Calculated properties

[DFT (LDA)] Hf2Se3S (space group P-3m1) (remark: doubtful: the gap is so narrow that the bands may be inverted): hole effective mass (harmonic mean over directions) = 0.419 m0
[DFT-PBEsol] YScInN3 (space group I4mm): hole effective mass (harmonic mean over directions) = 0.383 m0, arithmetic mean of the Voigt and Reuss shear moduli = 110.8 GPa, VRH Young's modulus = 276.0 GPa, C11 = 348.6 GPa, C12 = 77.21 GPa
[DFT-PBEsol] Na8SeS3 (space group Pm-3m) (remark: doubtful): hole effective mass (harmonic mean over directions) = 0.877 m0
[AM05] Ti2Pt2GeSi (space group R3m): hole effective mass (harmonic mean over directions) = 0.703 m0